Simulation summary

zincblende ZnS(110) surface with one H2S adsorbed per surface Zn atom and 1/3 of the molecules dissociated to SH + H, band of the wag of SH2 bonded to Zn (the 3rd highest in wavenumber of 3 such; one mode per cell) at the reacting site after the step S-H* + MoO2Cl2 → S-MoO2Cl* + HCl, cell area 1.2 nm² by r2SCAN+rVV10 (remark: the product may have lower forms) → harmonic wavenumber 495 cm^-1, vibrational wavenumber in the harmonic approximation with hydrogen exchanged for deuterium 360 cm^-1